Task: estimate the DFT-LDA result for Ta3Nb2VN6 (P3).
Answer: volume 10.8 Å³/atom

Task: estimate the PBE+D3 result for In3Al2GaN6 (No. 8) (remark: doubtful: it includes the strain energy of another functional's geometry).
Answer: formation energy -0.44 eV/atom

Q: What does GGA-PBE give for a (11-20)-oriented surface of MoN (No. 194) (7.0 Å film) (remark: doubtful: it includes the strain energy of another functional's geometry)?
A: The surface energy is 2.39 J/m2.

Q: What does GGA-PBE give for a neutral copper monovacancy (V_Cu) in TiNiCu (No. 107) (27-atom cell, from the pure elements)?
A: The formation energy is 1.31 eV.

Q: What does HSE06 hybrid DFT give for bismuth incorporated on the germanium sublattice (Bi_Ge) (site 2 of 2) in Ge5SiN8 (No. 82) (20% Bi)?
A: The calculated widest gap near the Fermi level is 0.753 eV and the calculated gap between filled and empty levels is 0.000 eV.

Q: What does GGA-PBE give for a neutral oxygen monovacancy (V_O) (next to 3 Al and 1 Mg) in MgCdAl4O8 (No. 216) (28-atom cell)?
A: The mean outward shift of the defect site's first shell of neighbours is -0.014 Å and the largest shift of a host atom is 0.124 Å.

Q: What does GGA-PBEsol give for TiSi4C5 (No. 160)?
A: The lattice constant a is 3.118 Å, the lattice constant c is 38.62 Å, the density is 3.375 g/cm³, the mean distance to the nearest neighbour is 1.902 Å and the mean distance from Ti to its 4 nearest neighbours is 1.996 Å.

Task: estimate the PET-OMat-S (machine-learned potential) result for a (11-20)-oriented surface of Mg4S3Te (No. 156) (6.2 Å film).
Answer: surface energy 0.41 J/m2